Simulation summary

InP (110) surface, bare before adsorption, with 2.7 × 10¹⁴ F atoms/cm² adsorbed, removal of one surface atom as InF3(g), surface area of 1.47 nm² per cell; HSE06//r²SCAN+rVV10 (remark: not checked against measurements; a rebuilt layer, which a real surface needn't reach; an upper bound); removal energy (at the easiest site found, with any ligands taken from the surface) 5.42 eV
the aqueous cleavage of the Si-N bond of SiF3-N(SiH3)2 (a cluster model of silicon nitride) by water, 2 further explicit waters, in pure water, associative path; PBE0-D3(BJ)/SMD//B3LYP-D4 (remark: this method missed its lab check; ωB97M-V's Si-N barriers are far below those from measured etch rates); Gibbs energy barrier at 25 °C (largest rise from the reactants or any minimum reached first) 48.1 kJ/mol; log10 of the Eyring rate per bond in s⁻¹ (25 °C, in pure water) 4.4